First-principles data

We ran rev-vdW-DF2 on gaseous Fe(C16H22Si2) (C16H22Si2 has SMILES C=C([Si](C)(C)[c-]1cccc1)[Si](C)(C)[c-]1cccc1) (from the crystal with space group P21/c, 4 formula units per primitive cell) and found that its total dipole moment is 0.19 D and its mean bond length ⟨d(Fe–C)⟩ is 2.037 Å.
We ran DFT (LDA) on polar orthorhombic (Pca21) ZrO2 ((101) film at -2% biaxial strain, lowest unconstrained path found for polarization reversal in 32 formula units) (remark: not checked against measurements) and found that its activation barrier for ferroelectric switching is 40.4 meV per formula unit.
We ran optB86b-vdW on r2SCAN geometries on vacancy-mediated migration of vanadium in OsAl in No. 221 (Al sublattice, paired with V_Al, rich limits at the elemental references or the onset of spontaneous vacancy formation, other compounds not considered) (remark: the same calculation in r2SCAN missed its lab check; a lower, disordered structure isn't counted; diffusion in real samples may be far faster) and found that its Q with thermal equilibrium vacancies (Os-rich limit) is 6.68 eV and its Q with thermal equilibrium vacancies (Al-rich limit) is 7.41 eV.
We ran DFT (r2SCAN) on niobium vacancy ($\mathrm{V_{Nb}}$) diffusion in NbSi$_2$ in No. 180 (self-diffusion, element-rich limits from the pure elements or the onset of spontaneous vacancy formation, other compounds neglected) (remark: this method missed its lab check; an upper bound; diffusion in real samples may be far faster) and found that its Q with thermal equilibrium vacancies (Nb-rich limit) is 8.69 eV and its Q with thermal equilibrium vacancies (Si-rich limit) is 7.08 eV.
When the GeH$_2$(OH)-SnH$_3$ cluster model of GeSn at the second transition state of Ge–Sn cleavage by F⁻(aq) (3 further explicit waters, etchant at 1 mol/L, direct path with no adduct; at this point: H transfer) is calculated with B3LYP-D4/C-PCM, the Ge–Sn(leaving group) distance is 4.478 Å and the imaginary frequency (absolute value) is 1152 cm-1.
We ran HSE06-D3(BJ)//r2SCAN+rVV10 on the reaction Hf* + F* + iPrOH(g) → Hf(OiPr)* + HF(g) at a top Hf atom (originally bonded to 6 F; already out on the surface, 6.3 Å from its lattice site) on fluorinated monoclinic HfO2(-111), with 18.3 F per nm² (in a rebuilt form of the surface, 1.31 nm² cell) (remark: not checked against measurements; a state may be metastable; the surface has many rebuilt forms, and lower ones may exist; the surface is metastable, as it has a lower form) and found that its ΔE$_{rxn}$ for the ligand-uptake step is 0.17 eV.
When an Al vacancy near the interface of pseudomorphic Al0.5Ga0.5N on GaN(0001) (3.5 Å into the Al0.5Ga0.5N from interface 2, the N face, (000-1), of GaN against Al0.5Ga0.5N, at a site bonded to 4 N) is calculated with hybrid DFT (HSE06) (remark: one site in one model; this method missed its lab check), the effective correlation energy U_eff at charge state -1 is 0.45 eV and the effective correlation energy U_eff at charge state -2 is 0.36 eV.
We ran ωB97M-V//r2SCAN+rVV10 on the reaction Al(OH)* + F* + H2O(g) → Al(OH)2* + HF(g) at a top Al atom (originally bonded to 6 F) on α-AlF$_3$(01$\bar{1}$2) at its sixfold-coordinated site (cell area 1.92 nm²) (remark: not checked against measurements) and found that its ΔE$_{rxn}$ for the ligand-uptake step is 0.11 eV.
We ran rev-vdW-DF2 on the band of the rock of CH3 bonded to Si (mixed with the antisymmetric Si-C stretch of CH3 bonded to Si; motion of the slab's own bonds; the 3rd highest in wavenumber of 3 such; 2 modes per cell) at the reacting site before the step O-SiMe3* + SiH2Cl2 → O-SiH2Cl* + SiMe3Cl (earlier: SiMe3(NMe2) binds at O-H and loses NMe2 as HNMe2) on SiO$_2$(101) (α-cristobalite, 4.9 single silanols/nm²) (simulation cell of 1.6 nm²) (remark: not checked against measurements; less sure, as it couples to atoms that were held) and found that its per-cell infrared absorption intensity for light polarized normal to the surface is 0.2 km/mol.
When Mn on Hf's site in HfSiO4 in I41/amd (charge -1, spin 2, about C2v symmetry, nucleus: Si with 4 O at 1.63 to 1.64 Å, 3.62 Å from the atom with the most spin, mean of 2 alike) is calculated with hybrid DFT (HSE06) (remark: the isotropic part lacks core polarization), the ²⁹Si A-tensor principal component of least magnitude is -1.80 MHz, the median-magnitude eigenvalue of A(²⁹Si) is -1.80 MHz and the largest-magnitude principal value of the ²⁹Si hyperfine tensor is -3.07 MHz.
When an H atom (of a hydroxyl; nearest O at 0.992 and 1.71 Å; its O has In at 2.17 Å (which has 6 O), In at 2.19 Å (6 O), In at 2.34 Å (5 O)) at interstitial H (charge -1; as a hydroxyl; nearest metals In at 2.5 Å, In at 2.6 Å, Ga at 2.6 Å, In at 2.6 Å and In at 2.8 Å) in amorphous In-Ga-Zn-O (In:Ga:Zn = 3:2:1) is calculated with DFT (r2SCAN) (remark: such values missed their lab check, which had only other elements; a learned potential made the glass; it may ionize in a larger cell; metals trap two of the electrons, and in HSE06 such forms are almost never as stable as charge +1), the ²H quadrupole coupling constant C_Q is 0.207 MHz and the asymmetry η$_Q$ of the quadrupole coupling tensor is 0.05.
When gaseous MnCpF (name: (cyclopentadienyl)fluoromanganese) is calculated with binary-encounter-Bethe (BEB) theory on G0W0 levels//ωB97X-D3(BJ) (remark: not checked against measurements), the ⟨σ$_{ion}$ v⟩ for Maxwellian electrons at kT_e = 2 eV is 4.5e-16 m³/s, the ⟨σ$_{ion}$ v⟩ for Maxwellian electrons at kT_e = 3 eV is 3.3e-15 m³/s, the ⟨σ$_{ion}$ v⟩ for Maxwellian electrons at kT_e = 5 eV is 2e-14 m³/s and the ⟨σ$_{ion}$ v⟩ for Maxwellian electrons at kT_e = 10 eV is 1e-13 m³/s.
We ran rev-vdW-DF2//r2SCAN+rVV10 on the removal of one surface atom as Mo(g) on molybdenum (211) surface, bare before adsorption, with 8.3 × 10¹⁴ Br atoms/cm² adsorbed (cell area 0.97 nm²) (remark: not checked against measurements; an upper bound) and found that its removal energy at the easiest site found, with any ligands taken from the surface is 7.62 eV.
When a ferroelectric Pca2_1 HfO$_2$(001) film sandwiched between B-terminated TiB$_2$(0001) electrodes under short-circuit conditions (single-domain film of 8 cation layers, sharp interfaces, TiB$_2$ (AlB$_2$ structure) strained to the film lattice, P relative to cubic fluorite) is calculated with LDA on r2SCAN+rVV10 geometries (remark: the same calculation in r2SCAN+rVV10 missed its lab check; includes any change in the interface's bonding), the Φ$_n$(P away from electrode) − Φ$_n$(P toward electrode) is -0.79 eV.
We ran LAK on r2SCAN geometries on an O atom (bonded to 2 In, 1 Ga and 1 Zn; to 1 In, 1 Ga and 1 Zn without the defect; 2.82 Å from the defect) at interstitial H (charge -1; as a hydroxyl; nearest metals Zn at 2.3 Å, Zn at 2.3 Å, Zn at 2.5 Å, Zn at 2.6 Å and Zn at 2.8 Å) in amorphous In-Ga-Zn-O (In:Ga:Zn = 2:1:3) (remark: such values missed their lab check; a learned potential made the glass; metals trap two of the electrons, and in HSE06 such forms are almost never as stable as charge +1; includes a lasting rearrangement of the glass) and found that its oxygen-17 quadrupolar coupling C_Q is -4.03 MHz.
When osmium substituting for hafnium ($\mathrm{Os_{Hf}}$) in baddeleyite-type HfO$_2$ (charge +1, spin 3/2, about C1 symmetry, nucleus: O with 1 Os at 1.95 Å and 2 Hf at 2.19 to 2.22 Å, 1.95 Å from the atom with the most spin) is calculated with hybrid DFT (HSE06), the Fermi contact hyperfine coupling a$_{iso}$ of ¹⁷O is -3.60 MHz, the anisotropic ¹⁷O hyperfine coupling constant b (A∥ = a + 2b) is -5.07 MHz, the nuclear quadrupole coupling constant of ¹⁷O is -5.04 MHz, the asymmetry of the EFG tensor is 0.19, the ∫(ρ↑ − ρ↓) dV over the atom's Voronoi cell is 0.172 electrons and the l = 0 projected spin population in the atom's PAW sphere is 0.002 electrons.
We ran HSE06 on r2SCAN+rVV10 geometries on an α-In2Se3-type monolayer of GaInTe3 (Te-Ga-Te-In-Te from the bottom) (relaxed from a polar start, fourfold metal below and sixfold above) (remark: not checked against measurements) and found that its calculated bandgap energy is 0.79 eV.
When bond scission in SiCl$_4$* giving SiCl$_3$* + Cl* on Si-terminated tetragonal WSi$_2$(112) after adsorption of an additional 14.5 Si atoms nm⁻² (A = 1.24 nm²) is calculated with harmonic transition-state theory on r2SCAN+rVV10//rev-vdW-DF2 (remark: the same calculation in rev-vdW-DF2 missed its lab check on clean surfaces' barriers; the search may have missed a lower arrangement of the layer; the saddle is mainly another motion than the bond's breaking), the log10 of the fraction of gas-phase collisions with the surface that lead to reaction at 300 °C is -4.4.
When antimony in an interstitial position ($\mathrm{Sb_{i}}$) in Ti$_2$AlC in No. 194 is calculated with DFT (r2SCAN) (remark: not checked against measurements; it pushes an atom of Al off its site), the Sb defect formation energy (reference: elemental bulk Sb) is 0.03 eV.
When wurtzite AlN with 16.7% Mg and 16.7% Si on the cation sublattice ((0001) film, equibiaxial strain +2%, one SQS realization (Al$_{32}$Mg$_8$Si$_8$N$_{48}$), lowest unconstrained path found for polarization switching in 48 f.u.) is calculated with DFT (r2SCAN) (remark: not checked against measurements), the activation barrier for ferroelectric switching is 77.3 meV per formula unit.
We ran rev-vdW-DF2//r2SCAN+rVV10 on the etch step (*N)3Si(NH2) + HF(g) + NH3(g) → (*N)3SiF + NH3(g) + NH3(g) (HF replacing NH2, with NH3 as the proton's relay) on (10$\bar{1}$0) face of beta-Si$_3$N$_4$ carrying 4.5 NH$_2$ and 4.5 NH groups per square nanometer (in-plane cell area of 1.32 nm²) (remark: r2SCAN+rVV10 missed its lab check on barriers) and found that its forward barrier from the adsorbed state is 0.81 eV.
We ran DFT (r2SCAN) on a free-standing 1.18 nm thick (110) film of HfSi2 in Cmcm (20 atomic layers, both faces Si-terminated and cut 0.38 Å above the next Si layer, 300 K, current along [001], by projection on atomic spheres) and found that its G$_{layer}$/G$_{total}$ (ballistic, layer 1 from the top, Si) is 7.0 %, its G$_{layer}$/G$_{total}$ (ballistic, layer 2 from the top, Si) is 4.4 %, its G$_{layer}$/G$_{total}$ (ballistic, layer 3 from the top, Si) is 5.8 %, its G$_{layer}$/G$_{total}$ (ballistic, layer 4 from the top, Hf) is 9.0 %, its G$_{layer}$/G$_{total}$ (ballistic, layer 5 from the top, Hf) is 10.1 % and its G$_{layer}$/G$_{total}$ (ballistic, layer 6 from the top, Si) is 2.3 %.
When Sr:Hf$_{0.5}$Zr$_{0.5}$O$_2$, monoclinic P21/c, with Sr on 3.12% of cation sites, compensating V_O on 1.56% and uncompensated V_O on 3.12% of O sites (σ = 0, single SQS configuration, Zr$_{16}$Hf$_{15}$SrO$_{61}$) is calculated with r2SCAN+rVV10, the effective coordination number around O is 3.4 and the average bond distance of O to its bonded neighbors is 2.132 Å.
When the Si-N cleavage reaction in silicon nitride wet etching by aqueous HF$_2$⁻ (model cluster SiF$_3$-NHSiH$_3$) (A-type (associative) path, +1 explicit H2O, 1 M etchant) is calculated with PBE0-D3(BJ)/SMD//B3LYP-D4 (remark: this method missed its lab check; with so few waters the barrier may be far off; ωB97M-V's Si-N barriers are far below those from measured etch rates), the Gibbs energy of activation at 25 °C taken as the largest increase from the reactants or any preceding minimum is 31.7 kJ/mol and the base-10 logarithm of the per-bond Eyring rate in s⁻¹ at 25 °C and an etchant concentration of 1 mol L⁻¹ is 7.2.
We ran r2SCAN+rVV10 on a single W adatom on Pt-substituted Cu(100) (Pt in 1/4 of the top layer) (remark: this method missed its lab check on metal adatoms; a lower site may have been missed; functionals disagree on its spin; the added element's arrangement is assumed; one such structure, met by chance) and found that its adsorption energy referenced to the free atom, for the incorporated or reconstructed state is -5.531 eV.
When adsorption of AsH$_3$ on fluorinated anatase TiO$_2$(101) bearing 5.2 terminal and 5.2 bridging F per nm² (molecularly adsorbed at 0.86 per nm²) is calculated with r2SCAN+rVV10, the net atoms-in-molecules (Bader) charge on the adsorbate is 0.04 e and the E$_{vac}$(after adsorption) − E$_{vac}$(before adsorption) is -0.12 eV.
When the phosphorus–phosphorus complex ($\mathrm{P_{Te}}$–$\mathrm{P_{Te}}$) in zincblende CdTe in No. 216 (charge +1, C2v symmetry, local vibrational mode: the 2nd highest of 5, shared by the defect's P and P) is calculated with RPBE at r2SCAN's lattice, the vibrational wavenumber in the harmonic approximation using a cell with 64 sites and a single k point is 306 cm-1.
We ran rev-vdW-DF2 on the band of the torsion of CH3 bonded to N (mixed with the skeletal bend at N bonded to two C and two La; one mode per cell) at the reacting site after the step SiMe3(NMe2) → SiMe3* + NMe2* on bare hexagonal La2O3(0001) (1.2 nm² cell) (remark: such values missed their lab check in r2SCAN+rVV10; the product may have lower forms; less sure, as it couples to atoms that were held) and found that its harm. freq. is 292 cm-1.
When Sb on N's site in HfN in Fm-3m is calculated with PBEsol on r2SCAN geometries (remark: not checked against measurements), the heat of solution of antimony (references: bulk Sb, N$_2$) is 10.22 eV.
When Pb on Zn's site in zinc-blende ZnSe in F-43m (in its lowest form at each charge) is calculated with hybrid DFT (HSE06) (remark: not checked against measurements), the V$_{rel}$ (q = 0) is 26.6 Å^3, the biaxial strain coefficient of the formation energy, (001) plane, tensile strain positive, charge state q = 0 is -88 meV/% and the ∂E$_{form}$/∂ε for [110] uniaxial loading with free lateral relaxation, tensile strain positive, charge 0 is -44 meV/%.
When gaseous Zr(O)H2 (name: dihydridooxozirconium) is calculated with G0W0@ωB97X-D3(BJ)//ωB97X-D3(BJ) (remark: not checked against measurements), the ionization energy of occupied level 7, counted from the highest, degenerate levels grouped is 38.3 eV.
When the etch step HCl(g) → Cl (held as an anion, near the surface but with no covalent bond to it) + H (on 1 O) (HCl splitting its H-Cl bond, starting over Ta and O) on amorphous Ta$_2$O$_5$ surface bearing 4.7 OH per square nanometer (in-plane cell area of 1.27 nm²) is calculated with r2SCAN+rVV10 (remark: not checked against measurements; one patch of a glass that a learned potential made; the surface is metastable, as it has a lower form), the ΔE$_{ads}$ prior to reaction (< 0 when bound) is -0.61 eV, the reaction energy from separated reactants to product is -0.85 eV and the ΔE$_{min}$ of the same dissociation, separated reactants → lowest product found, any bonding is -1.02 eV.